Computed values

r²SCAN run on amorphous In-Ga-Zn-O (In:Ga:Zn = 1:3:6), O atom (bonded to 1 In and 3 Zn; 2.82 Å from the defect) at interstitial H (charge -1; as a hydroxyl; nearest metals Zn at 2.4 Å, Zn at 2.4 Å, Zn at 2.6 Å, Ga at 2.7 Å and Ga at 2.8 Å) (remark: such values missed their lab check; a learned potential made the glass; metals trap two of the electrons, and in HSE06 such forms are almost never as stable as charge +1; includes a lasting rearrangement of the glass) finished: ¹⁷O quadrupole coupling C_Q (eQV_zz/h) = -3.52 MHz, quadrupolar asymmetry = 0.74
HSE06 on r2SCAN geometries run on amorphous indium gallium oxide with an atomic In:Ga ratio of 1:1, O atom (neighbours Ga at 1.89 Å (which has 4 O), In at 2.14 Å (6 O), Ga at 2.18 Å (5 O), In at 2.37 Å (6 O); 2.63 Å from the defect) at interstitial H (charge -1; as H on metal; nearest metals Ga at 1.8 Å, In at 2.0 Å, In at 2.7 Å, In at 3.1 Å and In at 3.4 Å) (remark: such values missed their lab check; a learned potential made the glass; usually not the lowest form at this charge; includes a lasting rearrangement of the glass) finished: ¹⁷O quadrupole coupling C_Q (eQV_zz/h) = 1.82 MHz, quadrupolar asymmetry = 0.73
HSE06 on r2SCAN geometries run on InGaZnO4 (amorphous), O atom (bonded to 1 In, 2 Ga and 1 Zn at 1.96 to 2.29 Å), defect-free, quenched sample 4 (remark: such values missed their lab check; a learned potential made the glass; the sign means little, as η is near 1) finished: ¹⁷O quadrupole coupling C_Q (eQV_zz/h) = -2.08 MHz
LAK on r2SCAN geometries run on amorphous In-Ga-Zn-O (In:Ga:Zn = 3:1:1), O atom (bonded to 1 In and 2 Ga at 1.82 to 2.13 Å), defect-free, quenched sample 1 (remark: such values missed their lab check; a learned potential made the glass) finished: ¹⁷O quadrupole coupling C_Q (eQV_zz/h) = 3.45 MHz
LAK on r2SCAN geometries run on amorphous indium zinc oxide with an atomic In:Zn ratio of 1:1, O atom (bonded to 4 In; 3.37 Å from the defect) at interstitial H (charge -1; as H on metal; nearest metals Zn at 1.6 Å, In at 1.9 Å, Zn at 2.4 Å, Zn at 2.7 Å and In at 2.8 Å) (remark: such values missed their lab check; a learned potential made the glass; usually not the lowest form at this charge) finished: ¹⁷O quadrupole coupling C_Q (eQV_zz/h) = 2.76 MHz
LAK on r2SCAN geometries run on amorphous indium zinc oxide with an atomic In:Zn ratio of 1:3, O atom (neighbours Zn at 2.05 Å (which has 4 O), Zn at 2.05 Å (4 O), Zn at 2.13 Å (3 O), In at 2.16 Å (5 O); 1.91 Å from the defect) at an O vacancy (charge 0; the missing O was bonded to 1 In and 3 Zn; nearest metals Zn at 1.4 Å, Zn at 1.8 Å, In at 2.0 Å, Zn at 2.5 Å and Zn at 3.1 Å) (remark: such values missed their lab check; a learned potential made the glass; the structure isn't a minimum in HSE06) finished: ¹⁷O quadrupole coupling C_Q (eQV_zz/h) = 2.67 MHz, quadrupolar asymmetry = 0.43
r²SCAN run on amorphous In-Ga-Zn oxide (In:Ga:Zn = 5:1:6), O atom (bonded to 2 In and 2 Zn; 2.53 Å from the defect) at interstitial H (charge -1; as a hydroxyl; nearest metals Zn at 2.3 Å, In at 2.6 Å, In at 2.8 Å, Zn at 2.9 Å and In at 2.9 Å) (remark: such values missed their lab check; a learned potential made the glass; it may ionize in a larger cell; metals trap two of the electrons, and in HSE06 such forms are almost never as stable as charge +1) finished: ¹⁷O quadrupole coupling C_Q (eQV_zz/h) = 1.57 MHz, quadrupolar asymmetry = 0.70
LAK on r2SCAN geometries run on amorphous In-Ga-Zn-O (In:Ga:Zn = 2:1:1), O atom (bonded to 2 In and 1 Zn; to 2 In and 2 Zn without the defect; 1.66 Å from the defect) at interstitial H (charge +1; as a hydroxyl; nearest metals Zn at 2.3 Å, Ga at 2.4 Å, Zn at 2.9 Å, Zn at 3.0 Å and In at 3.0 Å) (remark: such values missed their lab check; a learned potential made the glass; the structure isn't a minimum in HSE06) finished: ¹⁷O quadrupole coupling C_Q (eQV_zz/h) = -2.88 MHz
LAK on r2SCAN geometries run on amorphous gallium zinc oxide with an atomic Ga:Zn ratio of 5:1, O atom (bonded to 4 Ga; 3.27 Å from the defect) at an O vacancy (charge +2; the missing O was bonded to 2 Ga and 1 Zn; nearest metals Ga at 2.0 Å, Zn at 2.4 Å, Ga at 2.9 Å, Ga at 3.0 Å and Ga at 3.1 Å) (remark: such values missed their lab check; a learned potential made the glass; includes a lasting rearrangement of the glass) finished: ¹⁷O quadrupole coupling C_Q (eQV_zz/h) = 2.75 MHz
HSE06 on r2SCAN geometries run on amorphous In-Ga-Zn-O (In:Ga:Zn = 4:1:1), O atom (bonded to 1 In and 2 Ga; 2.62 Å from the defect) at an O vacancy holding one H (charge -1; as H on metal; the missing O was bonded to 4 In; nearest metals Ga at 1.7 Å, In at 1.7 Å, In at 1.8 Å, In at 3.2 Å and Zn at 3.6 Å) (remark: such values missed their lab check; a learned potential made the glass; it may ionize in a larger cell; metals trap two of the electrons, and in HSE06 such forms are almost never as stable as charge +1) finished: ¹⁷O quadrupole coupling C_Q (eQV_zz/h) = 5.51 MHz
HSE06 on r2SCAN geometries run on amorphous In-Ga-Zn-O (In:Ga:Zn = 1:1:2), O atom (bonded to 1 In, 1 Ga and 2 Zn; to 1 In, 1 Ga and 1 Zn without the defect; 3.31 Å from the defect) at an O vacancy (charge 0; the missing O was bonded to 2 Ga and 1 Zn; nearest metals Ga at 1.6 Å, Ga at 1.6 Å, Zn at 2.4 Å, Zn at 3.2 Å and Zn at 3.6 Å) (remark: such values missed their lab check; a learned potential made the glass) finished: ¹⁷O quadrupole coupling C_Q (eQV_zz/h) = 3.73 MHz
HSE06 on r2SCAN geometries run on In2O3 (amorphous), O atom (bonded to 3 In; to 4 In without the defect; 2.45 Å from the defect) at an O vacancy holding one H (charge +1; as H on metal; the missing O was bonded to 3 In; nearest metals In at 1.6 Å, In at 2.2 Å, In at 2.4 Å, In at 3.1 Å and In at 3.8 Å) (remark: such values missed their lab check; a learned potential made the glass; includes a lasting rearrangement of the glass) finished: ¹⁷O quadrupole coupling C_Q (eQV_zz/h) = 4.44 MHz